First-principles data

At the r2SCAN level, CsAuICl2 in Fmmm (remark: doubtful: it includes the strain energy of another functional's geometry) shows an energy of mixing from CsAuCl3 and CsAuI3 in the I4/mmm structure of 1.802 meV/atom.
According to PBE, ordered Mg0.5Zn0.5O(11-20) in R-3m, no. 166 (4.6 Å thick layer) has a surface energy of 1.86 J/m².
At the r2SCAN level, a neutral Au vacancy in NaAu2 in I41/amd (under -0.5% of biaxial strain in the (001) plane, 24-atom cell, Na-rich) shows a formation energy of 0.45 eV.
According to PBEsol, the (10-10) surface of titanium mononitride (TiN) in P63/mmc, no. 194 (5.0 Å thick layer) has a work function of 3.37 eV. As measured, TiN (Fm-3m) has a work function of 4.6 eV.
At the PBE level, a sheet of ReMoS3Se in Pm, no. 6 (1 monolayer) shows a density of states within about 0.2 eV of the Fermi level of 0.488 states/eV per atom.
At the PBEsol level, TiTaO4 in Cmmm shows a volume of 11.1 Å³ per atom.
According to PBE, AlInO3 in Cm, no. 8 (remark: doubtful) has a hole mass (harmonic mean over directions) of 2.871 m_e.
At the LDA level, a neutral N vacancy (V_N) (site 3 of 4) in α-germanium(IV) nitride (28-atom simulation cell, Ge-rich chemical potentials) (remark: doubtful: it includes the strain energy of another functional's geometry) shows a formation energy of 2.74 eV.
According to HSE06@PBE, a sheet of Sn2HfSe6 in C2/m, no. 12 (1 monolayer) has an electron affinity of 5.32 eV.
According to PBEsol, PtTiSi(001) in Pnma, no. 62 (11.0 Å thick layer) has a surface energy of 2.55 J/m².
According to r2SCAN+D3(BJ), a neutral Al vacancy (V_Al) in AlGa2ScO6 in R3, no. 146 (40-atom supercell) has a net spin moment of the cell of 3 μB and a largest spin moment on one atom of 0.490 μB.
At the PBEsol0 level, GeSi2N4 in Imma, no. 74 shows a theoretical widest gap near the Fermi level of 3.876 eV and a theoretical gap between filled and empty levels of 3.876 eV.
According to revPBE+D3(BJ), Sb8SeSTe10 in P-1 has a volume of 29.6 Å³ per atom.
At the HSE06 level, FeC2N2Te2 in C2/m, no. 12 shows a theoretical smallest direct gap of 2.575 eV.
At the PBE level, As substituting for C (As_C) in Ti3C2F in P-4m2, no. 115 (substitution level 1/8) (remark: doubtful: it includes the strain energy of another functional's geometry) shows a substitution energy of 0.71 eV.
According to PBE, AlInGa2O6 in P-3m1 has a density of 5.664 g/cm³, a mean distance to the nearest neighbour of 1.984 Å, a mean distance from In to its 6 nearest neighbours of 2.189 Å and a mean distance from Al to its 6 nearest neighbours of 2.073 Å.
According to HSE06, a sheet of SnSSe in C2/m (1 layer) has an ionization potential of 6.68 eV.
At the WC level, AgCo(11-20) in R-3m, no. 166 (6.8 Å thick layer) (remark: doubtful: it includes the strain energy of another functional's geometry) shows a surface energy of 1.59 J/m².
At the PBE+D3(BJ) level, Se substituting for I (Se_I) (next to 2 I) in SbI3Cl8 in P-1, no. 2 (16.7% Se-doped) shows a net spin moment of the cell of 1 μB and a largest spin moment on one atom of 0.178 μB.
According to PBEsol, Al2B2N3P in Cm, no. 8 has a volume of 11.2 Å³ per atom.
According to PBE, Lu substituting for Zr in reidite (ZrSiO4) in I41/a (1 in 4) has a lattice constant a of 4.798 Å, a lattice constant c of 10.73 Å, a mean distance from the doped site to its 8 nearest neighbours of 2.306 Å and a change in volume per atom of 2.207 %.
At the HSE06 level, a sheet of chromium trichloride (CrCl3) shows an electron affinity of 4.35 eV.
According to LDA, a sheet of ordered Mo0.25W0.75Te2 has an ionization potential of 5.02 eV.
According to PBE, AlMo in Cmmm has a formation energy of -0.13 eV per atom.